DFT results

| Formula | Symmetry | Case | Functional | Result |
|---|---|---|---|---|
| ordered W₀.₆Mo₀.₄S₂ | - | neutral W on the Mo site (site 1 of 2) in a sheet, supercell of 30 atoms | DFT-PBEsol | ionization energy 5.81 eV |
| perovskite BiInO₃ | Pna2₁ | (010) slab, 11.3 Å thin film | r²SCAN+D3(BJ) | surface energy γ 1.15 J/m² |